First-principles data

Q: What does LAK on r2SCAN geometries give for an O atom (bonded to 2 In and 1 Ga; 2.95 Å from the defect) at an O vacancy (charge 0; the missing O was bonded to 1 In and 3 Zn; nearest metals In at 1.6 Å, Zn at 1.8 Å, Zn at 2.2 Å, Zn at 2.6 Å and In at 3.2 Å) in amorphous InGaZnO4 (a-InGaZnO4) (remark: such values missed their lab check; a learned potential made the glass)?
A: The ¹⁷O NMR quadrupolar coupling parameter C_Q is -3.23 MHz.

Task: estimate the r2SCAN meta-GGA result for an O atom (bonded to 2 In, 1 Ga and 1 Zn; 2.78 Å from the defect) at an O vacancy holding one H (charge +1; as H on metal; the missing O was bonded to 1 Ga and 3 Zn; nearest metals Ga at 1.7 Å, Zn at 1.9 Å, Zn at 2.5 Å, Zn at 2.6 Å and Zn at 3.2 Å) in amorphous In-Ga-Zn oxide (In:Ga:Zn = 1:1:4) (remark: such values missed their lab check; a learned potential made the glass; includes a lasting rearrangement of the glass).
Answer: ¹⁷O NMR quadrupolar coupling parameter C_Q -1.84 MHz and EFG tensor asymmetry 0.61

Q: What does LAK on r2SCAN geometries give for an O atom (bonded to 3 In and 1 Zn; to 3 In without the defect; 2.52 Å from the defect) at an O vacancy (charge +2; the missing O was bonded to 3 In and 1 Zn; nearest metals Zn at 2.1 Å, In at 2.5 Å, In at 2.8 Å, In at 2.9 Å and Zn at 3.2 Å) in amorphous multicomponent oxide with In, Ga and Zn cations in a mole ratio of 5:1:3 (remark: such values missed their lab check; a learned potential made the glass; includes a lasting rearrangement of the glass)?
A: The ¹⁷O NMR quadrupolar coupling parameter C_Q is 3.00 MHz.

Task: estimate the HSE06 on r2SCAN geometries result for an O atom (bonded to 3 In and 1 Zn; 3.30 Å from the defect) at an O vacancy holding one H (charge +1; as H on metal; the missing O was bonded to 2 In and 2 Ga; nearest metals Ga at 1.8 Å, Ga at 2.0 Å, In at 2.3 Å, In at 2.4 Å and Ga at 3.4 Å) in amorphous multicomponent oxide with In, Ga and Zn cations in a mole ratio of 4:1:1 (remark: such values missed their lab check; a learned potential made the glass).
Answer: ¹⁷O NMR quadrupolar coupling parameter C_Q -2.30 MHz

Q: What does LAK on r2SCAN geometries give for an O atom (bonded to 3 In and 1 Zn; 3.89 Å from the defect) at interstitial H (charge -1; as H on metal; nearest metals Zn at 1.7 Å, In at 2.0 Å, Zn at 2.7 Å, In at 2.8 Å and In at 3.2 Å) in amorphous In-Zn-O with In:Zn = 2:1 (remark: such values missed their lab check; a learned potential made the glass; usually not the lowest form at this charge)?
A: The ¹⁷O NMR quadrupolar coupling parameter C_Q is 2.98 MHz.

Task: estimate the r2SCAN meta-GGA result for an O atom (bonded to 2 Ga at 1.79 Å) in amorphous Ga-Zn oxide (Ga:Zn = 5:1) (defect-free, quenched sample 2) (remark: such values missed their lab check; a learned potential made the glass).
Answer: ¹⁷O NMR quadrupolar coupling parameter C_Q -5.42 MHz and EFG tensor asymmetry 0.76

Task: estimate the HSE06 on r2SCAN geometries result for an O atom (bonded to 3 Ga and 1 Zn; 3.16 Å from the defect) at an O vacancy (charge +2; the missing O was bonded to 3 Ga; nearest metals Ga at 1.9 Å, Ga at 1.9 Å, Ga at 2.4 Å, Zn at 2.7 Å and Zn at 3.1 Å) in amorphous multicomponent oxide with In, Ga and Zn cations in a mole ratio of 1:3:2 (remark: such values missed their lab check; a learned potential made the glass).
Answer: ¹⁷O NMR quadrupolar coupling parameter C_Q 1.20 MHz

Task: estimate the r2SCAN meta-GGA result for an O atom (bonded to 3 In; 3.00 Å from the defect) at an O vacancy (charge +2; the missing O was bonded to 2 In, 1 Ga and 1 Zn; nearest metals In at 2.1 Å, Zn at 2.4 Å, Ga at 2.4 Å, In at 2.7 Å and In at 3.5 Å) in amorphous In-Ga-Zn oxide (In:Ga:Zn = 2:1:1) (remark: such values missed their lab check; a learned potential made the glass; the structure isn't a minimum in HSE06).
Answer: ¹⁷O NMR quadrupolar coupling parameter C_Q 4.68 MHz and EFG tensor asymmetry 0.24

Task: estimate the r2SCAN with semicore states result for an O atom (bonded to 1 In and 2 Ga at 1.83 to 2.12 Å) in amorphous In-Ga-O with In:Ga = 1:1 (sample 4, generated by quenching, no defect introduced) (remark: such values missed their lab check; a learned potential made the glass).
Answer: ¹⁷O NMR quadrupolar coupling parameter C_Q 6.10 MHz

Q: What does r2SCAN with semicore states give for an O atom (bonded to 2 In and 2 Ga at 1.88 to 2.54 Å) in amorphous multicomponent oxide with In, Ga and Zn cations in a mole ratio of 2:2:1 (sample 8, generated by quenching, no defect introduced) (remark: such values missed their lab check; a learned potential made the glass)?
A: The ¹⁷O NMR quadrupolar coupling parameter C_Q is 4.20 MHz.

Q: What does LAK on r2SCAN geometries give for an O atom (bonded to 1 In and 2 Ga; 2.55 Å from the defect) at interstitial H (charge -1; as H on metal; nearest metals Ga at 1.7 Å, In at 2.3 Å, Ga at 2.5 Å, In at 2.8 Å and In at 3.1 Å) in amorphous In-Ga-O with In:Ga = 1:5 (remark: such values missed their lab check; a learned potential made the glass; usually not the lowest form at this charge)?
A: The ¹⁷O NMR quadrupolar coupling parameter C_Q is 3.52 MHz.

Q: What does r2SCAN meta-GGA give for an O atom (bonded to 4 Ga at 1.90 to 2.01 Å) in amorphous Ga2O3 (defect-free, quenched sample 2) (remark: such values missed their lab check; a learned potential made the glass)?
A: The ¹⁷O NMR quadrupolar coupling parameter C_Q is -0.74 MHz and the EFG tensor asymmetry is 0.80.

Q: What does r2SCAN meta-GGA give for an O atom (bonded to 1 In and 2 Ga; 2.98 Å from the defect) at an O vacancy (charge +2; the missing O was bonded to 1 In and 2 Ga; nearest metals Ga at 2.1 Å, In at 2.4 Å, Ga at 2.5 Å, Ga at 3.2 Å and Ga at 3.4 Å) in amorphous multicomponent oxide with In, Ga and Zn cations in a mole ratio of 1:2:1 (remark: such values missed their lab check; a learned potential made the glass)?
A: The ¹⁷O NMR quadrupolar coupling parameter C_Q is 5.75 MHz and the EFG tensor asymmetry is 0.83.

Q: What does LAK on r2SCAN geometries give for an O atom (neighbours Zn at 1.90 Å (which has 4 O), Zn at 1.91 Å (4 O), Zn at 1.93 Å (4 O); 2.64 Å from the defect) at interstitial H (charge -1; as H on metal; nearest metals Zn at 1.6 Å, Zn at 1.7 Å, Zn at 2.2 Å, Zn at 2.8 Å and Zn at 3.2 Å) in amorphous Ga-Zn oxide (Ga:Zn = 1:5) (remark: such values missed their lab check; a learned potential made the glass; usually not the lowest form at this charge; includes a lasting rearrangement of the glass)?
A: The ¹⁷O NMR quadrupolar coupling parameter C_Q is 4.33 MHz and the EFG tensor asymmetry is 0.56.

Q: What does HSE06 on r2SCAN geometries give for an O atom (bonded to 2 In and 2 Zn; 2.97 Å from the defect) at interstitial H (charge -1; as a hydroxyl; nearest metals Zn at 2.3 Å, Zn at 2.5 Å, In at 2.6 Å, In at 2.6 Å and In at 2.9 Å) in amorphous multicomponent oxide with In, Ga and Zn cations in a mole ratio of 3:1:2 (remark: such values missed their lab check; a learned potential made the glass; it may ionize in a larger cell; metals trap two of the electrons, and in HSE06 such forms are almost never as stable as charge +1; the sign means little, as η is near 1)?
A: The ¹⁷O NMR quadrupolar coupling parameter C_Q is 2.56 MHz.

Q: What does HSE06 on r2SCAN geometries give for an O atom (bonded to 1 In, 1 Ga and 2 Zn; 3.06 Å from the defect) at interstitial H (charge -1; as H on metal; nearest metals In at 1.8 Å, In at 2.0 Å, In at 2.9 Å, Zn at 3.0 Å and Zn at 3.0 Å) in amorphous multicomponent oxide with In, Ga and Zn cations in a mole ratio of 1:1:2 (remark: such values missed their lab check; a learned potential made the glass; usually not the lowest form at this charge; includes a lasting rearrangement of the glass)?
A: The ¹⁷O NMR quadrupolar coupling parameter C_Q is -2.15 MHz.